DFT results

crystal  space group  system  method  result
K3BaI4  P63/mmc, #194  -  r2SCAN+rVV10  minimum K–I interatomic distance 3.46 Å; minimum Ba–I interatomic distance 3.61 Å
CaScGe  P4/nmm, #129  -  r2SCAN  Sc 3d electron count per atom (filled states) 1.9; occupied Sc 3d band center relative to the Fermi level -1.55 eV; Ge 4s electron count per atom (filled states) 1.6; occupied Ge 4s band center relative to the Fermi level -8.30 eV; Ge 4p electron count per atom (filled states) 4.0; occupied Ge 4p band center relative to the Fermi level -2.01 eV
LaMgAuAl2  Imm2, #44  -  r2SCAN  hyperbolic bandwidth 0.00 eV; average interband ε₂ between 800 and 2500 nm 32
Cs3PbIn3Br8  R-3m, #166  -  HSE06  theoretical direct gap Eg^dir 3.33 eV; bandgap calculated with spin–orbit coupling (SOC) 2.96 eV; theoretical min. direct gap (incl. SOC) 3.08 eV
HfZrCo  Ima2  -  r2SCAN  compression modulus 120 GPa
Li2CdUSe4  P2/m, #10  -  r2SCAN shifted to the HSE06 gap  theoretical blueshift of the absorption onset from the bandgap 0.32 eV; direct absorption onset at α = 10 μm⁻¹ 2.82 eV; α at 589 nm (direct transitions only) 0.00 per μm; limiting efficiency of a 0.5-micrometre-thick solar cell based on the direct absorption spectrum 12.8 %
Y2RuIrGa  Imm2, #44  99Ru Mössbauer spectrum  r2SCAN  Ru IS vs. Ru metal -0.05 mm/s; quadrupole coupling eQV_zz at the Ru site -1.13 mm/s; principal component of the electric field gradient at the ruthenium site -14.5 ×10²¹ V/m²; EFG asymmetry parameter η at the Ru site 0.35
Ba2Co9O14  R-3, #148  -  r2SCAN+U  heat of formation -1.56 eV atom⁻¹